First-principles data

At the HSE06 hybrid DFT level, ErCl$_{3}$ [Pnnm, No. 58] (remark: 4f levels left out) shows a theoretical energy gap of 6.16 eV.
According to r2SCANh, Li$_{4}$CaSn$_{2}$Ge$_{2}$Te$_{7}$ [C2/m, No. 12] has a theoretical energy gap of 1.43 eV.
According to HSE06 hybrid DFT, Zr$_{4}$O$_{7}$(O$_{2}$) [P1, No. 1] has a theoretical energy gap of 5.07 eV.
According to HSE06 hybrid DFT, LaAg$_{3}$O$_{6}$ [C2/m, No. 12] has a theoretical energy gap of 1.81 eV.
At the HSE06 hybrid DFT level, 24R-SiC shows a theoretical energy gap of 2.61 eV. Experiment gives it a band gap of 2.73 eV (24R, indirect, exciton energy gap, free-exciton binding energy not added, low temperature, optical absorption and luminescence).
According to HSEsol, MgHgS$_{2}$ [R$\bar{3}$m, No. 166] has a theoretical energy gap of 2.42 eV.
At the r2SCAN meta-GGA level, ReOs$_{2}$Al$_{3}$Ge$_{2}$ [P4mm, No. 99] shows a theoretical energy gap of 0.00 eV.
According to r2SCAN meta-GGA, Mn3NiSb4 [P63/mmc] has a theoretical energy gap of 0.00 eV.
At the HSE06 hybrid DFT level, YTiSbO$_{6}$ [P312, No. 149] shows a theoretical energy gap of 4.64 eV.
According to rev-vdW-DF2, (NO)(SO$_{3}$F) [R3m, No. 160] has a theoretical energy gap of 0.66 eV.
At the HSE06 hybrid DFT level, MgZnS$_{2}$ [R3m, No. 160] shows a theoretical energy gap of 3.58 eV.
At the DD-r2SCANH with spin-orbit coupling level, monoclinic AlNbO4 [C2/m] shows a theoretical energy gap of 6.28 eV.